First-principles data

AuYBaS3 (Cmcm, #63), missing Y atom (V_Y), in the growth that favours it most / r2SCAN with HSE06 band edges (remark: further charges may be stable; By its imaginary polar vibration the perfect crystal would distort at 0 K, and these numbers are for the undistorted form) / formation energy at the VBM for charge state +1 1.02 eV / formation energy at the VBM for charge state -1 1.37 eV / formation energy at the VBM for charge state -2 1.84 eV / formation energy at the VBM for charge state -3 2.59 eV
SnMgCu2Te4 (I-42m, #121), H at an interstitial site (H_i), in the growth that favours it most / r2SCAN+rVV10 with HSE06 band edges / formation energy at the VBM for charge state +1 1.28 eV / formation energy at the VBM for charge state -1 2.40 eV
SnCdF6 (R-3, #148), F self-interstitial (F_i), in the growth that favours it most / r2SCAN with HSE06 band edges / formation energy at the VBM for charge state +1 0.79 eV / formation energy at the VBM for charge state 0 2.06 eV / formation energy at the VBM for charge state -1 4.46 eV
Hf3Y4O12 (P-1, #2), Dy-on-Y substitution (Dy_Y), site 2i at 0.19 0.39 0.68, in the growth that favours it most / r2SCAN with HSE06 band edges (remark: further charges may be stable) / formation energy at the VBM for charge state 0 0.12 eV